DFT results

GGA-PBEsol gives HfZr2N3 in P-3m1 a density of states within about 0.4 eV of the Fermi level of 0.320 states/eV per atom. GGA-PBE predicts that TaMoN2 in P-6 has a density of states within about 0.4 eV of the Fermi level of 0.508 states/eV per atom. AM05 predicts that HfZr3Mn8 in P3m1 has a density of states within about 0.4 eV of the Fermi level of 1.305 states/eV per atom, a spin polarisation near the Fermi level of 11.64 % and a largest spin moment on one atom of 0.797 μB. r2SCAN+SOC predicts that Pd4S in P-42_1c has a density of states within about 0.4 eV of the Fermi level of 0.552 states/eV per atom. PBE+D3(BJ) gives Sc_Ti in TiMoS4 in P-6m2 (1 out of 4) a density of states within about 0.4 eV of the Fermi level of 0.171 states/eV per atom. GGA-PBEsol gives P substituting for Si (site 3 of 3) in Si3C in Imm2 (1 in 24) a density of states within about 0.4 eV of the Fermi level of 0.167 states/eV per atom. r²SCAN predicts that Ga_Cd in SnCdSe2 in P4/mmm (1 out of 8) has a density of states within about 0.4 eV of the Fermi level of 0.171 states/eV per atom. GGA-PBEsol gives Au5Sb in R32 (remark: doubtful) a density of states within about 0.4 eV of the Fermi level of 0.298 states/eV per atom. r²SCAN gives V_Ga× in GaAlAsBi in R3m (periodic cell with 28 atoms) a density of states within about 0.4 eV of the Fermi level of 0.256 states/eV per atom. TPSS gives Ge_i× in GeSiCSn in R3m (periodic cell with 28 atoms) a density of states within about 0.4 eV of the Fermi level of 0.120 states/eV per atom. GGA-PBEsol gives Nb substituting for Ti in HfZrTiN3 in P3m1 (1 in 4) a density of states within about 0.4 eV of the Fermi level of 0.333 states/eV per atom. GGA-PBE predicts that YLuHf4Zr2 in Pmm2 has a density of states within about 0.4 eV of the Fermi level of 0.945 states/eV per atom.